DFT results

Ti₂NBr (Pmm2) (+0.75% isotropic strain within the (001) plane) was studied in MACE-MPA-0 (machine-learned potential), where its energy relative to the unstrained cell equals 0.938 meV/atom and its mean in-plane stress, positive in tension equals 1.369 GPa.
Within DFT (PBE), wurtzite GaN (P63mc) (+2.4% biaxial strain in the (0001) plane) is found to have an energy relative to the unstrained cell of 15.74 meV/atom and a mean in-plane stress, positive in tension of 8.675 GPa.
Within DFT (PBEsol), Ba2ZrSnO6 (P4/mmm) (+0.5% biaxial strain in the (001) plane) is found to have an energy relative to the unstrained cell of 0.624 meV/atom and a mean in-plane stress, positive in tension of 1.625 GPa.
Within PBE+D3(BJ), Mo2Se3Te (P3m1) (-0.5% uniaxial strain along [11-20]) is found to have an energy relative to the unstrained cell of 0.268 meV/atom and a uniaxial stress, positive in tension of -0.830 GPa.